Calculated properties

Cu3Ag in C2/m was studied in r2SCAN meta-GGA, where its volume equals 13.0 Å³/atom.
Within r2SCAN meta-GGA, Ca3LaPt8 in P3m1 is found to have a volume of 19.1 Å³/atom.
Ca2N2I in C2/c was studied in r2SCAN meta-GGA, where its volume equals 20.2 Å³/atom.
Within r2SCAN meta-GGA, monoclinic CaPbGeO₅ in C2/c is found to have a volume of 13.6 Å³/atom.
tetragonal rubidium silver bismuth chloride in I4/m was studied in r2SCAN+rVV10, where its volume equals 29.4 Å³/atom.
Within r2SCAN meta-GGA, Pd2AgZn9 in P4/mmm is found to have a volume of 14.2 Å³/atom.
orthorhombic La₂Pd₂Al in Immm was studied in r2SCAN meta-GGA, where its volume equals 23.3 Å³/atom.
orthorhombic Ba₃Pt₄Bi₄ in Immm was studied in r2SCAN+rVV10, where its volume equals 28.8 Å³/atom.